First-principles data

tetragonal MgNbPt₂ (P4/mmm, tetragonal) by GGA-PBEsol → C13 129.6 GPa, C33 245.9 GPa, C44 118.9 GPa, orientationally averaged unscreened plasma frequency 5.530 eV, intraband plasma energy for polarisation parallel to the basal plane 5.514 eV, c-axis unscreened plasma energy 5.562 eV
tetragonal Li₄BaN₂ (I4₁/amd, tetragonal) by GGA-PBEsol → C13 23.98 GPa, C33 124.2 GPa, C44 10.62 GPa, Poisson's ratio (Hill) 0.320, polycrystalline longitudinal elastic wave velocity v_l 5.091 km s⁻¹, polycrystalline transverse sound velocity 2.619 km s⁻¹
tetragonal ordered Mg₀.₅Zn₀.₅Ti (P4mm, tetragonal) by GGA-PBEsol → C13 84.73 GPa, C33 108.0 GPa, C44 80.33 GPa, orientationally averaged unscreened plasma frequency 3.536 eV, intraband plasma energy for polarisation parallel to the basal plane 3.667 eV, c-axis unscreened plasma energy 3.256 eV
K2LiIrCl6 (I4/m) by r²SCAN → C13 21.94 GPa, C33 37.01 GPa, C44 8.89 GPa, Poisson's ratio (Hill) 0.334, polycrystalline longitudinal elastic wave velocity v_l 3.490 km s⁻¹, polycrystalline transverse sound velocity 1.742 km s⁻¹
trigonal ZrMoS₃Te (P3m1, trigonal) by HSE06+D3(BJ) → C13 15.32 GPa, C33 90.15 GPa, C44 18.83 GPa, maximum local spin moment 0.350 μ_B, Poisson's ratio (Hill) 0.338
tetragonal LaBiO₂I₂ (P4mm, tetragonal) by HSE06+D3(BJ) → C13 22.63 GPa, C33 33.83 GPa, C44 19.37 GPa, Poisson's ratio (Hill) 0.234
rhombohedral Fe₂Co₂Al (R-3m, rhombohedral) by GGA-PBEsol → C13 92.74 GPa, C33 388.5 GPa, C44 87.33 GPa, maximum local spin moment 2.454 μ_B, Poisson's ratio (Hill) 0.281, polycrystalline longitudinal elastic wave velocity v_l 6.617 km s⁻¹
rhombohedral SrAgNiZn (R3m, rhombohedral) by GGA-PBEsol → C13 18.55 GPa, C33 76.36 GPa, C44 10.79 GPa, orientationally averaged unscreened plasma frequency 4.408 eV, intraband plasma energy for polarisation parallel to the basal plane 5.060 eV, c-axis unscreened plasma energy 2.662 eV
rhombohedral NaFe₂BiO₆ (R3, rhombohedral) by GGA-PBEsol → C13 73.08 GPa, C33 196.5 GPa, C44 54.73 GPa, maximum local spin moment 2.518 μ_B, Poisson's ratio (Hill) 0.320, polycrystalline longitudinal elastic wave velocity v_l 5.513 km s⁻¹
tetragonal YScHf (I4mm, tetragonal) by GGA-PBEsol → C13 49.24 GPa, C33 82.66 GPa, C44 40.71 GPa, orientationally averaged unscreened plasma frequency 3.280 eV, intraband plasma energy for polarisation parallel to the basal plane 3.577 eV, c-axis unscreened plasma energy 2.585 eV
tetragonal Be₂SnGeP₄ (I-4, tetragonal) by GGA-PBEsol → C13 54.83 GPa, C33 140.7 GPa, C44 69.36 GPa, Poisson's ratio (Hill) 0.221, polycrystalline longitudinal elastic wave velocity v_l 6.508 km s⁻¹, polycrystalline transverse sound velocity 3.894 km s⁻¹
tetragonal AgAuZnSiSe₄ (I-4, tetragonal) by HISS+SOC → C13 55.25 GPa, C33 91.15 GPa, C44 22.38 GPa, Poisson's ratio (Hill) 0.358, polycrystalline longitudinal elastic wave velocity v_l 3.818 km s⁻¹, polycrystalline transverse sound velocity 1.793 km s⁻¹
Ti2GaN (R3m) by GGA-PBEsol → C13 99.39 GPa, C33 309.3 GPa, C44 119.3 GPa, Poisson's ratio (Hill) 0.220, polycrystalline longitudinal elastic wave velocity v_l 7.440 km s⁻¹, polycrystalline transverse sound velocity 4.458 km s⁻¹
rhombohedral CsCl₃ (R-3m, rhombohedral) by DFT-LDA → C13 1.88 GPa, C33 68.48 GPa, C44 3.92 GPa, Poisson's ratio (Hill) 0.310, polycrystalline longitudinal elastic wave velocity v_l 3.030 km s⁻¹, polycrystalline transverse sound velocity 1.591 km s⁻¹
hexagonal MoRu₂Ni (P-6m2, hexagonal) by HSEsol → C13 208.9 GPa, C33 517.6 GPa, C44 111.0 GPa, Poisson's ratio (Hill) 0.321, polycrystalline longitudinal elastic wave velocity v_l 6.383 km s⁻¹, polycrystalline transverse sound velocity 3.275 km s⁻¹
tetragonal Ru₃Ga (I4/mmm, tetragonal) by GGA-PBEsol → C13 219.2 GPa, C33 380.8 GPa, C44 128.8 GPa, Poisson's ratio (Hill) 0.344, polycrystalline longitudinal elastic wave velocity v_l 5.928 km s⁻¹, polycrystalline transverse sound velocity 2.894 km s⁻¹